DFT results

DD-RSH-CAM run on cesium hexafluorotantalate (R-3) finished: computed smallest direct gap = 13.60 eV
PBEsol run on Li2SrGeSe4 (I-42m) finished: computed smallest direct gap = 1.123 eV
HSE06 run on Mg4Zn4Se7Te (P3m1) finished: computed smallest direct gap = 1.615 eV
HSE06 run on BaBi2HfO6 (R3), under +0.75% shear between [0001] and [1-100] finished: computed smallest direct gap = 4.181 eV, strain energy = 0.057 meV/atom, shearing stress = 0.049 GPa